First-principles data

Formula & Space group & Theory & Result \\
\hline
ZnIrCa$_{3}$ & P2$_{1}$/c, no. 14 & r2SCAN meta-GGA & states at Fermi level with spin-orbit coupling 0.64 per eV per atom; cohesive energy with spin-orbit coupling 3.12 eV/atom \\
VBiCsI$_{6}$ & P312, no. 149 & r2SCAN+U+rVV10 shifted to the HSE06 gap & refractive index at 589 nm (across c) 2.28; refractive index at 589 nm (along c) 2.16 \\
Sn$_{2}$CoY & P$\bar{1}$, no. 2 & r2SCAN meta-GGA & theoretical band gap 0.00 eV \\
C3H4N2O2 & C2/c & r2SCAN+rVV10 & hole mass (along b) 3.1 m_e; hole mass (at 9° from a) 4.5 m_e; hole mass (at 9° from the normal to the ab plane) 17 m_e \\